First-principles data

formula  system  functional  remark  quadrupole coupling eQVzz/h of ¹⁷O [MHz]  net spin on the atom (in its Voronoi cell) [electrons]
magnesium oxide (MgO)  Na replacing Mg adjacent to Na replacing Mg (Na_Mg–Na_Mg), charge 0, spin 1, about D2h symmetry, nucleus: O with 4 Mg at 2.05 to 2.19 Å and 2 Na at 2.30 Å, with the most spin, mean of 2 alike  r²SCAN on HSE06 geometries  HSE06, which gave the structure, may spread the hole too far  -9.47  0.509